At the r2SCAN + Kubo-Greenwood on PBEsol geometries level, random substitution of nitrogen by oxygen in ditantalum nitride (Ta2N) (#164) (mean over directions with stationary atoms, defect-to-lattice-site ratio 6.1:100, or 18% of the nitrogen positions) (remark: not checked against measurements; the extrapolation to zero broadening is over 20% unsure; a cell changed shape, which a film might not allow) shows a residual resistivity ρ_0 of 13.0 uOhm cm and a ratio of residual resistivity ρ_0 to defect content of 2.1 μΩ cm per % of sites.

According to r2SCAN + Kubo-Greenwood on PBEsol geometries, randomly placed Re atoms on Al sites in Al6Re (Cmcm) (6.1 per 100 lattice sites, or 7% of the Al sites, atoms at rest, averaged over directions) (remark: not checked against measurements; the perfect host distorts too; many defects may have changed form on relaxing) has a residual resistivity ρ_0 of 269 uOhm cm and a ratio of residual resistivity ρ_0 to defect content of 44 μΩ cm per % of sites.

At the LDA + Kubo-Greenwood on PBEsol geometries level, chemical (antisite) disorder in Al4Ca (#139) (degree of long-range order η = 0.00, 1 for perfect order, 0 for a random alloy, no lattice vibrations, isotropic average) (remark: not checked against measurements; the lattice partly rebuilt itself on relaxing; a cell changed shape, which a film might not allow) shows a residual resistivity ρ_0 of 82.7 uOhm cm.

According to LDA + Kubo-Greenwood on PBEsol geometries, randomly placed interstitial O atoms in TiSi2 (Fddd) (11.9 per 100 lattice sites, atoms at rest, averaged over directions) (remark: not checked against measurements; the interstitials may not be on their most stable site; another site could change it twofold or more; not fully relaxed) has a residual resistivity ρ_0 of 216 uOhm cm and a ratio of residual resistivity ρ_0 to defect content of 18 μΩ cm per % of sites.

According to LDA + Kubo-Greenwood on PBEsol geometries, randomly placed interstitial N atoms in NiAl (Pm-3m) (6.1 per 100 lattice sites, atoms at rest, averaged over directions) (remark: not checked against measurements) has a residual resistivity ρ_0 of 83.4 uOhm cm and a ratio of residual resistivity ρ_0 to defect content of 14 μΩ cm per % of sites.

According to r2SCAN + Kubo-Greenwood on PBEsol geometries, amorphous-phase CoAl (melt-quenched, begun with parallel moments, atoms at rest, two spin channels in parallel) (remark: the same calculation in PBEsol missed its lab check on glasses; spin mixing could raise it; this functional tends to overestimate metals' moments; a learned potential made the glass) has a residual resistivity ρ_0 of 191 uOhm cm.

At the r2SCAN + Kubo-Greenwood on PBEsol geometries level, amorphous-phase RhSi (liquid-quenched, without atomic vibrations) (remark: this method missed its lab check on glasses; the true value may be far higher, owing to localization; not fully relaxed; a learned potential made the glass) shows a residual resistivity ρ_0 of 328 uOhm cm.

At the PBEsol + Kubo-Greenwood level, random vacancies on the Si sublattice of zirconium disilicide (ZrSi2) (#63) (mean over directions with stationary atoms, defect-to-lattice-site ratio 5.9:100, or 9% of the silicon positions) (remark: not checked against measurements) shows a residual resistivity ρ_0 of 194 uOhm cm and a ratio of residual resistivity ρ_0 to defect content of 33 μΩ cm per % of sites.

At the LDA + Kubo-Greenwood on PBEsol geometries level, amorphous-phase Al2Sc (liquid-quenched, without atomic vibrations) (remark: the same calculation in r2SCAN missed its lab check on glasses; a learned potential made the glass) shows a residual resistivity ρ_0 of 134 uOhm cm.

At the r2SCAN + Kubo-Greenwood on PBEsol geometries level, randomly placed interstitial O atoms in Mo (Im-3m) (3.0 per 100 lattice sites, atoms at rest, averaged over directions) (remark: not checked against measurements) shows a residual resistivity ρ_0 of 22.8 uOhm cm and a ratio of residual resistivity ρ_0 to defect content of 7.6 μΩ cm per % of sites.

At the PBEsol + Kubo-Greenwood level, randomly placed Ca atoms on Al sites in Al2Ca (Fd-3m) (5.9 per 100 lattice sites, or 9% of the Al sites, atoms at rest, averaged over directions) (remark: not checked against measurements) shows a residual resistivity ρ_0 of 70.1 uOhm cm and a ratio of residual resistivity ρ_0 to defect content of 12 μΩ cm per % of sites.

According to PBEsol + Kubo-Greenwood, random vacancies on the W sublattice of tungsten disilicide (WSi2) (#139) (mean over directions with stationary atoms, defect-to-lattice-site ratio 5.8:100, or 17% of the tungsten positions) (remark: not checked against measurements; the cells have too few levels near the Fermi level for a sure extrapolation; the true value may be far higher, owing to localization; the host has few or slow carriers, so it may be off severalfold) has a residual resistivity ρ_0 of 666 uOhm cm and a ratio of residual resistivity ρ_0 to defect content of 110 μΩ cm per % of sites.

According to r2SCAN + Kubo-Greenwood on PBEsol geometries, chemical (antisite) disorder in scandium trialuminide (Al3Sc) (#221) (degree of long-range order η = 0.00, 1 for perfect order, 0 for a random alloy, no lattice vibrations, isotropic average) (remark: not checked against measurements; the lattice partly rebuilt itself on relaxing; a cell changed shape, which a film might not allow) has a residual resistivity ρ_0 of 98.9 uOhm cm.

According to PBEsol + Kubo-Greenwood, chemical (antisite) disorder in CuAl (#12) (degree of long-range order η = 0.00, 1 for perfect order, 0 for a random alloy, no lattice vibrations, isotropic average) (remark: not checked against measurements; the lattice partly rebuilt itself on relaxing; a cell changed shape, which a film might not allow; not fully relaxed) has a residual resistivity ρ_0 of 56.3 uOhm cm.

At the LDA + Kubo-Greenwood on PBEsol geometries level, randomly placed interstitial N atoms in Ir (Fm-3m) (5.8 per 100 lattice sites, atoms at rest, averaged over directions) (remark: not checked against measurements) shows a residual resistivity ρ_0 of 23.9 uOhm cm and a ratio of residual resistivity ρ_0 to defect content of 4.1 μΩ cm per % of sites.

At the r2SCAN + Kubo-Greenwood on PBEsol geometries level, amorphous Mo30Si45O25 (melt-quenched, atoms at rest) (remark: this method missed its lab check on glasses; the true value may be far higher, owing to localization; such Si-rich glasses come out far too low; its elements have begun to separate, so it may depend on the cell's size; a learned potential made the glass) shows a residual resistivity ρ_0 of 474 uOhm cm.

According to LDA + Kubo-Greenwood on PBEsol geometries, randomly placed Al atoms on Ti sites in Ti (P63/mmc) (3.1 per 100 lattice sites, atoms at rest, averaged over directions) (remark: not checked against measurements; the extrapolation to zero broadening is over 20% unsure) has a residual resistivity ρ_0 of 55.6 uOhm cm and a ratio of residual resistivity ρ_0 to defect content of 18 μΩ cm per % of sites.

At the PBEsol + Kubo-Greenwood level, amorphous ZrAl (melt-quenched, atoms at rest) (remark: the same calculation in r2SCAN missed its lab check on glasses; a learned potential made the glass) shows a residual resistivity ρ_0 of 181 uOhm cm.

According to r2SCAN + Kubo-Greenwood on PBEsol geometries, randomly placed H atoms on N sites in TaN (Fm-3m) (5.8 per 100 lattice sites, or 12% of the N sites, atoms at rest, averaged over directions) (remark: not checked against measurements; may be somewhat high, as the method gives the perfect crystal a resistivity too; the perfect host distorts too; part may come from the host's own distortion) has a residual resistivity ρ_0 of 92.7 uOhm cm and a ratio of residual resistivity ρ_0 to defect content of 16 μΩ cm per % of sites.

At the r2SCAN + Kubo-Greenwood on PBEsol geometries level, random substitution of silicon by hafnium in hafnium disilicide (HfSi2) (#63) (mean over directions with stationary atoms, defect-to-lattice-site ratio 5.9:100, or 9% of the silicon positions) (remark: not checked against measurements; many defects may have changed form on relaxing; a cell changed shape, which a film might not allow) shows a residual resistivity ρ_0 of 179 uOhm cm and a ratio of residual resistivity ρ_0 to defect content of 30 μΩ cm per % of sites.

According to PBEsol + Kubo-Greenwood, amorphous-phase Al5Mo (liquid-quenched, without atomic vibrations) (remark: the same calculation in r2SCAN missed its lab check on glasses; a learned potential made the glass) has a residual resistivity ρ_0 of 208 uOhm cm.

At the r2SCAN + Kubo-Greenwood on PBEsol geometries level, amorphous CaSi2 (melt-quenched, atoms at rest) (remark: this method missed its lab check on glasses; the cells have too few levels near the Fermi level for a sure extrapolation; the true value may be far higher, owing to localization; such Si-rich glasses come out far too low; functionals differ widely on it; a learned potential made the glass) shows a residual resistivity ρ_0 of 889 uOhm cm.

According to LDA + Kubo-Greenwood on PBEsol geometries, randomly distributed O interstitials in nickel disilicide (NiSi2) (#225) (N_defects/N_sites = 12.1/100, static ions, directional average) (remark: not checked against measurements; many defects may have changed form on relaxing; not fully relaxed) has a residual resistivity ρ_0 of 204 uOhm cm and a ratio of residual resistivity ρ_0 to defect content of 17 μΩ cm per % of sites.

At the LDA + Kubo-Greenwood on PBEsol geometries level, random substitution of silicon by niobium in niobium disilicide (NbSi2) (#180) (mean over directions with stationary atoms, defect-to-lattice-site ratio 3.2:100, or 5% of the silicon positions) (remark: not checked against measurements) shows a residual resistivity ρ_0 of 128 uOhm cm and a ratio of residual resistivity ρ_0 to defect content of 40 μΩ cm per % of sites.

At the LDA + Kubo-Greenwood on PBEsol geometries level, randomly placed Nb vacancies in Al3Nb (I4/mmm) (D022 structure, 6.2 per 100 lattice sites, or 25% of the Nb sites, atoms at rest, averaged over directions) (remark: not checked against measurements; the true value may be far higher, owing to localization; may be somewhat high, as the method gives the perfect crystal a resistivity too; the host has few or slow carriers, so it may be off severalfold) shows a residual resistivity ρ_0 of 336 uOhm cm and a ratio of residual resistivity ρ_0 to defect content of 54 μΩ cm per % of sites.

According to r2SCAN + Kubo-Greenwood on PBEsol geometries, chemical (antisite) disorder in IrAl (#221) (degree of long-range order η = 0.75, 1 for perfect order, 0 for a random alloy, no lattice vibrations, isotropic average) (remark: not checked against measurements; spin-orbit coupling, which is left out, would probably raise it; a cell changed shape, which a film might not allow) has a residual resistivity ρ_0 of 230 uOhm cm.

At the LDA + Kubo-Greenwood on PBEsol geometries level, random substitution of aluminum by titanium in titanium trialuminide (Al3Ti) (#139) (D0_22 phase, defects on 16% of Al sites, or 12.0 per 100 total sites, no lattice vibrations, isotropic average) (remark: not checked against measurements) shows a residual resistivity ρ_0 of 175 uOhm cm and a ratio of residual resistivity ρ_0 to defect content of 15 μΩ cm per % of sites.

According to PBEsol + Kubo-Greenwood, randomly placed Al atoms on Ta sites in Ta (Im-3m) (6.0 per 100 lattice sites, atoms at rest, averaged over directions) (remark: not checked against measurements) has a residual resistivity ρ_0 of 30.4 uOhm cm and a ratio of residual resistivity ρ_0 to defect content of 5.1 μΩ cm per % of sites.

At the LDA + Kubo-Greenwood on PBEsol geometries level, random substitution of nitrogen by oxygen in titanium nitride (TiN) (#225) (mean over directions with stationary atoms, defect-to-lattice-site ratio 2.9:100, or 6% of the nitrogen positions) (remark: not checked against measurements) shows a residual resistivity ρ_0 of 13.6 uOhm cm and a ratio of residual resistivity ρ_0 to defect content of 4.7 μΩ cm per % of sites.

According to PBEsol + Kubo-Greenwood, random substitution of nitrogen by oxygen in dimolybdenum nitride (Mo2N) (#141) (mean over directions with stationary atoms, defect-to-lattice-site ratio 6.2:100, or 19% of the nitrogen positions) (remark: not checked against measurements; the perfect host distorts too; even the perfect host changes shape in PBEsol, so it may not keep this structure) has a residual resistivity ρ_0 of 50.2 uOhm cm and a ratio of residual resistivity ρ_0 to defect content of 8.0 μΩ cm per % of sites.

At the r2SCAN + Kubo-Greenwood on PBEsol geometries level, random vacancies on the Si sublattice of molybdenum disilicide (MoSi2) (#139) (mean over directions with stationary atoms, defect-to-lattice-site ratio 5.8:100, or 9% of the silicon positions) (remark: not checked against measurements; the host has few or slow carriers, so it may be off severalfold) shows a residual resistivity ρ_0 of 200 uOhm cm and a ratio of residual resistivity ρ_0 to defect content of 34 μΩ cm per % of sites.

At the r2SCAN + Kubo-Greenwood on PBEsol geometries level, amorphous Mo80O20 (melt-quenched, atoms at rest) (remark: this method missed its lab check on glasses; a learned potential made the glass) shows a residual resistivity ρ_0 of 143 uOhm cm.